DFT results

At the r2SCAN meta-GGA level, Cu$_3$Al$_2$ (No. 12) shows a density of states within about 0.2 eV of the Fermi level of 0.188 states/eV per atom.
At the DFT-LDA level, the (001) surface of ZrTa2C3 (I4/mmm) (6.8 Å film) shows a density of states within about 0.2 eV of the Fermi level of 0.254 states/eV per atom.
According to DFT-LDA, the (100) facet of YCu$_2$Ge$_2$ (No. 139) (film 8.0 angstroms in thickness) has a density of states within about 0.2 eV of the Fermi level of 0.510 states/eV per atom.
At the DFT (PBEsol) level, the (110) facet of ordered CdS$_{0.5}$Se$_{0.5}$ (No. 123) (film 8.3 angstroms in thickness) (remark: doubtful) shows a density of states within about 0.2 eV of the Fermi level of 0.114 states/eV per atom.
At the PBE+D3 level, Al$_2$PbGeI$_2$ (No. 156) shows a density of states within about 0.2 eV of the Fermi level of 0.295 states/eV per atom, a shear modulus (Hill average) of 9.45 GPa, a Young's modulus (Hill average) of 25.34 GPa, an elastic constant C11 of 49.20 GPa, an elastic constant C12 of 32.83 GPa and an elastic constant C13 of 12.58 GPa.
According to vdW-DF-cx, a sheet of YCl (R-3m) (2 layers) has a density of states within about 0.2 eV of the Fermi level of 1.803 states/eV per atom.
At the PBE+D3(BJ) level, a sheet of MoPBr (R3m) (4 layers) shows a density of states within about 0.2 eV of the Fermi level of 0.361 states/eV per atom.
According to DFT (PBE), the (100) surface of CoNi2Si6 (I4/mmm) (3.8 Å film) has a density of states within about 0.2 eV of the Fermi level of 0.505 states/eV per atom.
At the PBE+D3(BJ) level, the (110) facet of L21 LuCu$_2$In (film 4.6 angstroms in thickness) shows a density of states within about 0.2 eV of the Fermi level of 0.576 states/eV per atom.
According to DFT (PBE), RuIrSi$_4$ (No. 166) has a density of states within about 0.2 eV of the Fermi level of 0.545 states/eV per atom.
At the DFT (PBEsol) level, the (010) surface of Ta2NbP3 (Amm2) (9.9 Å film) (remark: doubtful: the cells may differ in a second way, such as a distortion that only some of them made, so their differences needn't come from the stated change) shows a density of states within about 0.2 eV of the Fermi level of 0.513 states/eV per atom.
According to PW91, Cu3Pt (Pm-3m) has a density of states within about 0.2 eV of the Fermi level of 0.443 states/eV per atom.
According to DFT-LDA, the (001) surface of Pd (Fm-3m) (5.9 Å film) has a density of states within about 0.2 eV of the Fermi level of 2.296 states/eV per atom.
At the DFT (PBE) level, a (10-10) film of TaNb2N3 (about 7 Å thick ({11-20} on the underlying hexagonal axes), with As for the outermost N) shows a density of states within about 0.2 eV of the Fermi level of 0.534 states/eV per atom.
According to DFT (PBEsol), the (11$\bar{2}$0) facet of LaCu$_2$ (No. 191) (film 8.6 angstroms in thickness) has a density of states within about 0.2 eV of the Fermi level of 0.796 states/eV per atom.
According to DFT (PBEsol), the (111) facet of gold (No. 229) (film 8.4 angstroms in thickness) has a density of states within about 0.2 eV of the Fermi level of 0.376 states/eV per atom.
At the r2SCAN meta-GGA level, the (001) facet of B33 ZrNi (film 6.0 angstroms in thickness) shows a density of states within about 0.2 eV of the Fermi level of 0.970 states/eV per atom.
At the DFT-LDA level, the (11$\bar{2}$0) facet of RuWN$_2$ (No. 156) (film 5.6 angstroms in thickness) shows a density of states within about 0.2 eV of the Fermi level of 0.666 states/eV per atom.
According to DFT (PBEsol), the (0001) facet of InCu$_3$O$_2$ (No. 166) (film 9.7 angstroms in thickness) has a density of states within about 0.2 eV of the Fermi level of 0.053 states/eV per atom.
According to DFT (PBEsol), the (001) facet of B1 tin monocarbide (film 11.9 angstroms in thickness) (remark: doubtful) has a density of states within about 0.2 eV of the Fermi level of 0.373 states/eV per atom.
According to revPBE, the (11$\bar{2}$0) facet of WC-type vanadium(III) nitride (No. 187) (film 9.5 angstroms in thickness) has a density of states within about 0.2 eV of the Fermi level of 0.531 states/eV per atom.
At the DFT (PBE) level, alpha-Zr (P63/mmc) shows a density of states within about 0.2 eV of the Fermi level of 0.998 states/eV per atom.
At the DFT (PBE) level, GaBSb$_2$ (No. 160) shows a density of states within about 0.2 eV of the Fermi level of 0.056 states/eV per atom.
At the DFT (PBEsol) level, the (001) facet of HfSnSe$_4$ (No. 88) (film 13.7 angstroms in thickness) shows a density of states within about 0.2 eV of the Fermi level of 0.234 states/eV per atom.